amorphous In-Ga oxide (In:Ga = 2:1), In atom (bonded to 6 O; to 5 O without the defect; 2.75 Å from the defect) at interstitial H (charge -1; as a hydroxyl; nearest metals In at 2.5 Å, In at 2.7 Å, In at 2.7 Å, In at 2.7 Å and In at 2.8 Å) | HSE06 on r2SCAN geometries (remark: such values missed their lab check, which had only other elements; a learned potential made the glass; metals trap two of the electrons, and in HSE06 such forms are almost never as stable as charge +1; includes a lasting rearrangement of the glass) | ¹¹⁵In C_Q: -86 MHz
a-InZnO (In:Zn = 2:1), In atom (bonded to 6 O; 2.44 Å from the defect) at interstitial H (charge -1; as a hydroxyl; nearest metals In at 2.4 Å, In at 2.5 Å, In at 2.6 Å, Zn at 2.6 Å and In at 2.9 Å) | HSE06 on r2SCAN geometries (remark: such values missed their lab check, which had only other elements; a learned potential made the glass; the structure isn't a minimum in HSE06; it may ionize in a larger cell; metals trap two of the electrons, and in HSE06 such forms are almost never as stable as charge +1; includes a lasting rearrangement of the glass) | ¹¹⁵In C_Q: -94 MHz
amorphous In-Ga oxide (In:Ga = 3:1), In atom (bonded to 6 O; 3.83 Å from the defect) at an O vacancy (charge +2; the missing O was bonded to 4 In; nearest metals In at 2.1 Å, In at 2.2 Å, In at 2.4 Å, In at 2.6 Å and In at 3.5 Å) | HSE06 on r2SCAN geometries (remark: such values missed their lab check, which had only other elements; a learned potential made the glass; the structure isn't a minimum in HSE06) | ¹¹⁵In C_Q: 315 MHz
non-crystalline In–Ga–Zn oxide with [In]:[Ga]:[Zn] = 1:1:2, In atom (bonded to 5 O; 3.56 Å from the defect) at interstitial H (charge -1; as a hydroxyl; nearest metals Zn at 2.2 Å, In at 2.4 Å, Zn at 2.4 Å, Zn at 2.7 Å and Zn at 3.0 Å) | LAK on r2SCAN geometries (remark: such values missed their lab check, which had only other elements; a learned potential made the glass; it may ionize in a larger cell; metals trap two of the electrons, and in HSE06 such forms are almost never as stable as charge +1) | ¹¹⁵In C_Q: -167 MHz
a-InGaO (In:Ga = 1:1), In atom (bonded to 5 O at 2.07 to 2.21 Å), pristine structure from quench run 7 | r2SCAN with semicore states (remark: such values missed their lab check, which had only other elements; a learned potential made the glass) | ¹¹⁵In C_Q: 199 MHz
amorphous In-Ga-Zn oxide (In:Ga:Zn = 4:1:1), In atom (neighbours O at 2.13, 2.14, 2.14 and 2.15 Å; H at 1.85 Å; nearest metal In at 3.28 Å; 1.85 Å from the defect) at interstitial H (charge -1; as H on metal; nearest metals In at 1.8 Å, In at 2.1 Å, Zn at 3.0 Å, In at 3.1 Å and In at 3.4 Å) | HSE06 on r2SCAN geometries (remark: such values missed their lab check, which had only other elements; a learned potential made the glass; usually not the lowest form at this charge) | ¹¹⁵In C_Q: 217 MHz | asymmetry ηQ of the quadrupole coupling tensor: 0.46
amorphous In-Ga-Zn oxide (In:Ga:Zn = 3:2:1), In atom (bonded to 6 O; 2.67 Å from the defect) at interstitial H (charge +1; as a hydroxyl; nearest metals Ga at 2.4 Å, Zn at 2.4 Å, Zn at 2.6 Å, In at 2.6 Å and In at 2.7 Å) | r²SCAN (remark: such values missed their lab check, which had only other elements; a learned potential made the glass) | ¹¹⁵In C_Q: 256 MHz | asymmetry ηQ of the quadrupole coupling tensor: 0.33
non-crystalline In–Ga–Zn oxide with [In]:[Ga]:[Zn] = 3:1:1, In atom (bonded to 4 O at 2.01 to 2.08 Å), pristine structure from quench run 5 | LAK on r2SCAN geometries (remark: such values missed their lab check, which had only other elements; a learned potential made the glass) | ¹¹⁵In C_Q: 252 MHz
non-crystalline In–Ga–Zn oxide with [In]:[Ga]:[Zn] = 1:3:2, In atom (bonded to 6 O at 2.05 to 2.32 Å), pristine structure from quench run 6 | LAK on r2SCAN geometries (remark: such values missed their lab check, which had only other elements; a learned potential made the glass) | ¹¹⁵In C_Q: 208 MHz
non-crystalline In–Ga–Zn oxide with [In]:[Ga]:[Zn] = 2:1:1, In atom (bonded to 6 O; 3.98 Å from the defect) at interstitial H (charge -1; as a hydroxyl; nearest metals Zn at 2.4 Å, Zn at 2.4 Å, Ga at 2.8 Å, In at 2.9 Å and Ga at 3.0 Å) | LAK on r2SCAN geometries (remark: such values missed their lab check, which had only other elements; a learned potential made the glass; it may ionize in a larger cell; metals trap two of the electrons, and in HSE06 such forms are almost never as stable as charge +1) | ¹¹⁵In C_Q: 236 MHz
non-crystalline In–Ga–Zn oxide with [In]:[Ga]:[Zn] = 5:1:6, In atom (bonded to 5 O at 2.03 to 2.52 Å), pristine structure from quench run 7 | r2SCAN with semicore states (remark: such values missed their lab check, which had only other elements; a learned potential made the glass) | ¹¹⁵In C_Q: 268 MHz
a-InZnO (In:Zn = 5:1), In atom (bonded to 6 O at 2.18 to 2.29 Å), pristine structure from quench run 4 | r2SCAN with semicore states (remark: such values missed their lab check, which had only other elements; a learned potential made the glass) | ¹¹⁵In C_Q: -109 MHz
non-crystalline In–Ga–Zn oxide with [In]:[Ga]:[Zn] = 10:1:1, In atom (bonded to 6 O at 2.02 to 2.36 Å), pristine structure from quench run 5 | LAK on r2SCAN geometries (remark: such values missed their lab check, which had only other elements; a learned potential made the glass) | ¹¹⁵In C_Q: -310 MHz
a-InZnO (In:Zn = 1:2), In atom (bonded to 6 O; 3.20 Å from the defect) at an O vacancy with one H 2.9 Å away (charge -1; as H on metal; the missing O was bonded to 4 Zn; the metals nearest to the vacant site are Zn at 1.5 Å, Zn at 1.6 Å, Zn at 1.8 Å, Zn at 2.3 Å and Zn at 3.2 Å) | r²SCAN (remark: such values missed their lab check, which had only other elements; a learned potential made the glass; it may ionize in a larger cell; metals trap two of the electrons, and in HSE06 such forms are almost never as stable as charge +1) | ¹¹⁵In C_Q: 152 MHz | asymmetry ηQ of the quadrupole coupling tensor: 0.41
a-InZnO (In:Zn = 1:3), In atom (bonded to 6 O; 2.75 Å from the defect) at interstitial H (charge +1; as a hydroxyl; nearest metals Zn at 2.2 Å, Zn at 2.5 Å, In at 2.7 Å, In at 2.8 Å and Zn at 2.8 Å) | r²SCAN (remark: such values missed their lab check, which had only other elements; a learned potential made the glass) | ¹¹⁵In C_Q: 113 MHz | asymmetry ηQ of the quadrupole coupling tensor: 0.85
amorphous In2O3, In atom (bonded to 6 O; 2.76 Å from the defect) at interstitial H (charge -1; as H on metal; nearest metals In at 1.7 Å, In at 2.2 Å, In at 2.6 Å, In at 2.8 Å and In at 2.9 Å) | HSE06 on r2SCAN geometries (remark: such values missed their lab check, which had only other elements; a learned potential made the glass; usually not the lowest form at this charge) | ¹¹⁵In C_Q: 149 MHz